Calculated properties

Compound & Space group & System & Theory & Te vacancy formation energy E_vac at the surface [eV] \\
\hline
CaLu2ZrTe6 & Fdd2 & - & r2SCAN+rVV10 & 2.59 \\
dibismuth tritelluride (Bi2Te3) & C2/m & - & r2SCAN+rVV10 & 1.31 \\
MgTe4Y2 & R-3m & element: Te & r2SCAN+rVV10 & 3.69 \\
SrTe4Y2 & R-3m & element: Te & r2SCAN+rVV10 & 3.77 \\